Ca$_2$FeO$_6$Pd (P2$_1$/c) was studied in r²SCAN, contact part, where its contact hyperfine field at Fe equals 19.1 T.